PtCu3 (Pm-3m) / r²SCAN / net spin moment 0.0 μB/atom
SrOsPtB2 (Fdd2) / GGA-PBE / net spin moment 0.0 μB/atom
Pa3U (I4/mmm) / GGA-PBE / net spin moment 0.0 μB/atom
Rb2PtAs2 (Cmcm) / HSE / net spin moment 0.2 μB/atom
PbS (R3m) / GGA-PBE / net spin moment 0.0 μB/atom
CoFeMo2N4 (P2_1/m) / r²SCAN / net spin moment 0.0 μB/atom
M-NdTaO4 / GGA-PBE (remark: 4f moments left out) / net spin moment 0.0 μB/atom
NbRh (P4/mmm) / r²SCAN / net spin moment 0.0 μB/atom